First-principles data

| Crystal | Space group | System | Method | Remark | Result |
|---|---|---|---|---|---|
| copper | No. 225 | K solute | PBEsol on r²SCAN geometries | the same calculation in r2SCAN missed its lab check on differences between solutes | equilibrium Ea for diffusion via vacancies, from the ground-state site 1.36 eV |
| amorphous In-Ga-O with In:Ga = 1:5 | - | Ga atom (bonded to 5 O; 3.88 Å from the defect) (the lower in coupling of 2 such) at an O vacancy (charge 0; the missing O was bonded to 3 Ga; nearest metals Ga at 1.4 Å, Ga at 1.6 Å, Ga at 2.8 Å, Ga at 3.2 Å and Ga at 3.4 Å) | HSE06 on r²SCAN geometries | such values missed their lab check; a learned potential made the glass | nuclear quadrupole coupling constant C_Q of ⁷¹Ga 7.0 MHz |
| reaction Ir(cod)(Cp)* → Ir(Cp)* + cod* on Ir(100) | - | cod: 1,5-cyclooctadiene | rev-vdW-DF2 | this method puts whole depositions too far uphill | surface reaction energy ΔE, each adsorbate in its own cell -3.32 eV |
| clean p(2×2)-reconstructed Si₀.₅Ge₀.₅(100) surface with asymmetric dimers | - | Ru atom (bonded to H and 6 C, and to 2 Si and Ge of the surface) of intact adsorbed Ru(EtCp)2, adsorbed at an areal density of 0.82/nm² | PBEsol ΔSCF on r²SCAN+rVV10 geometries | its lab check passed, but had no case like this; one random arrangement of the alloy; partly dissociated, with a bond stretched by over 18%; its calibration, in a metal, may not carry over; less sure for a transition metal in a compound | binding energy Eb of the ruthenium 3d5/2 level with respect to the vacuum level of the surface without adsorbates (calibrated to one measured line) 285.19 eV |
| amorphous CaMgSi2O6 | - | reaction Ca-O + H2 → Ca-H + H-O of one molecule with one Ca-O bond, at one 2.33 Å bond picked as typical, with the attacked Ca bonded to 8 O, and the leaving O to 1 Si, 1 Mg and 2 Ca at angles of 84°, 91° and 140° to the bond | PBE0-D3(BJ) on r²SCAN+rVV10 geometries | barely checked against measurements; a learned potential made the glass; other bonds change too; probably about 0.2 eV too low, to judge by coupled cluster on molecules; the search is unsure in glasses with a metal | saddle-point energy (isolated molecule + pristine glass taken as zero) 1.99 eV |
| a single Sn adatom on bare GaAs(110) | - | unreacted with the surface | HSE06+D3(BJ)//r²SCAN+rVV10 | the same calculation in r2SCAN+rVV10 missed its lab check | Eb = E_slab + E_atom − E_slab+atom 2.73 eV |
| Al1 Ga3 P4 | No. 215 | C_P, ordered alloy, under the most favorable growth conditions for the defect, Δμ_C = 0 eV and Δμ_P = -1.05 eV relative to the elemental phases | r²SCAN with HSE06 band edges + a hydrogenic model with r²SCAN's band mass | not checked against measurements | charge-state 0 formation energy (EF at the VB maximum) 2.27 eV |
| hydroxyl-covered β-Ga₂O₃(010) slab with 5.8 terminal and 5.8 bridging OH per nm² of surface | - | C atom (in C4H10GaO3; bonded to 2 H, O and C) of the adsorbed product of the step O-GaEt2* + O3 → O-GaEt(CH2CH2-OOOH)* (earlier: GaEt3 binds at O-H and loses Et as C2H6), adsorbed at an areal density of 0.73/nm² | PBEsol ΔSCF on r²SCAN+rVV10 geometries | not checked against measurements; the product may have lower forms | C 1s CLS (zero at C attached to 3 H and C in gas-phase Et3Ga) 1.04 eV |